Computed values

At the PET-OMAD-S (machine-learned potential) level, a neutral Au vacancy in tetragonal Ba2CaAu (space group P4/mmm) (32-atom simulation cell, with respect to the elemental phases) shows a defect formation energy of 1.3 eV.
At the PBEsol level, a neutral Li vacancy in tetragonal ordered LiIn0.5Al0.5Se2 (space group I-42m) (40-atom simulation cell, with respect to the elemental phases) shows a defect formation energy of 3.1 eV.
According to PBEsol, a neutral In-on-Ga antisite defect (site 1 of 3) in rhombohedral In4Ga3N7 (space group R3m) (42-atom simulation cell, with respect to the elemental phases) has a defect formation energy of 0.9 eV.
According to r2SCAN, a neutral N vacancy (site 4 of 4) in monoclinic Hf4CN3 (space group C2/m) (48-atom simulation cell, with respect to the elemental phases) (remark: doubtful) has a defect formation energy of 3.3 eV.
At the r²SCAN+D3(BJ) level, a neutral O interstitial in InGaSeTe (space group P3m1) (36-atom cell, from the pure elements) shows a defect formation energy of -2.0 eV.
At the HSE06 level, a neutral Cu-on-Lu antisite defect in tetragonal LaLuCu2O2Se2 (space group P4mm) (32-atom simulation cell, with respect to the elemental phases) (remark: doubtful: it includes the strain energy of another functional's geometry) shows a defect formation energy of 7.5 eV.
At the PET-OMat-S+D3(BJ) (machine-learned potential) level, a neutral In vacancy (next to 4 As) in In2Al4As3Sb3 (space group P3m1) (48-atom cell, from the pure elements) shows a defect formation energy of 3.0 eV.
According to PBEsol, a neutral P self-interstitial in rhombohedral Y8Ge3PS4 (space group R-3m) (32-atom simulation cell, with respect to the elemental phases) has a defect formation energy of 0.8 eV.
At the r²SCAN+rVV10 level, a neutral Co-on-Fe antisite defect (next to 3 Co, 7 Fe and 4 Ge) in rhombohedral Fe4CoGe2 (space group R-3m) (28-atom simulation cell, with respect to the elemental phases) (remark: doubtful: it includes the strain energy of another functional's geometry) shows a defect formation energy of -0.3 eV.
According to HSE06, a neutral Si vacancy in tetragonal LaMnSiN (space group P4/nmm) (32-atom simulation cell, with respect to the elemental phases) (remark: doubtful: it includes the strain energy of another functional's geometry) has a defect formation energy of 2.2 eV.
At the PET-MAD-S 1.6 (machine-learned potential) level, the neutral He interstitial in tetragonal Ta4CoSi (space group P4/mcc) (24-atom simulation cell, with respect to the elemental phases) shows a defect formation energy of 3.8 eV.
At the PET-OMat-S (machine-learned potential) level, a neutral Sn vacancy (8-fold site) in shandite Co3Sn2S2 (28-atom simulation cell, with respect to the elemental phases) shows a defect formation energy of 1.7 eV.